{"compound": "(100)-oriented Si₀.₅Ge₀.₅ with a bare surface (tilted dimers, p(2×2) superstructure)", "system": "surface Si atom (bonded to Si and 2 Ge, and to C of the adsorbate; 0.5 Å below the adsorbate-free surface's top heavy atom) beside intact adsorbed RuCp2, at a coverage of 0.82/nm²", "method": "r2SCAN ΔSCF on r2SCAN+rVV10 geometries", "remark": "its lab check passed, but had no case like this; one random arrangement of the alloy; partly dissociated, with a bond stretched by over 18%", "Si 2p3/2 binding energy (referenced to the vacuum level of the adsorbate-free surface, calibrated to one measured line) [eV]": 104.16, "Si 2p3/2 binding energy shift relative to the substrate peak [eV]": -0.05, "Si 2p3/2 BE shift from the substrate line (initial-state part only) [eV]": -0.12, "final-state (screening) contribution to the Si 2p3/2 binding energy shift from the substrate line [eV]": 0.07}
{"compound": "bare (0001) β-Si₃N₄", "system": "surface Si atom (bonded to 3 N, and to C of the adsorbate; 0.2 Å below the adsorbate-free surface's top heavy atom) beside intact adsorbed AlEt3, at a coverage of 0.67/nm²", "method": "PBEsol ΔSCF on r2SCAN+rVV10 geometries", "remark": "its lab check passed, but had no case like this; the surface is metastable, as it has a lower form; at best metastable, as a reacted form is lower", "Si 2p3/2 binding energy (referenced to the vacuum level of the adsorbate-free surface, calibrated to one measured line) [eV]": 106.20, "Si 2p3/2 binding energy shift relative to the substrate peak [eV]": -0.53}